DFT results

crystal & space group & system & functional & remark & result \\
\hline
CoNiSi2 & Pmmm & platinum-for-cobalt substitution, doped at 1 in 8, biaxially strained by -3.6% in the (100) plane & PET-OMat-S (machine-learned potential) & - & substitution energy 0.94 eV \\
ordered Sn0.5Ge0.5Se2 & C2/m & - & PBE+D3(BJ) & - & mean interlayer distance 5.944 Å \\
ordered Zn0.75Cd0.25O & Pm-3m & - & DFT-PBEsol & doubtful & average DOS within approximately ±0.4 eV of the Fermi level 0.035 states/eV per atom \\
MnZn(110) slab & Pm-3m & 8.3 Å thick film & DFT (LDA) & - & magnetic moment 1.64 μB per atom \\
D022-Ga3Ti(100) slab & I4/mmm & 3.8 Å thick film & DFT-PBE & - & surface formation energy 1.38 J/m^2 \\
Al3NP3Y & Cm & - & DFT-PBEsol & - & hole conductivity effective mass (directional harmonic mean) 0.483 m₀; ΔE_mix vs. Cm YAl3N4 and Cm YAl3P4 -85.95 meV per atom \\
AsHg3ISSe3 & P63mc & ultrathin sheet, 1 layer thick & PBEsol+D3(BJ) & doubtful & IP 5.80 eV \\
aluminum oxide chloride (AlOCl) & Pmmn & nitrogen-for-oxygen substitution, 1 out of 8 & PBE0@PBE & - & computed largest Eg near the Fermi energy 4.747 eV; computed energy separation between the highest filled and lowest empty states 3.156 eV; M_tot per cell 1 μ_B; maximum local spin moment 0.242 μ_B \\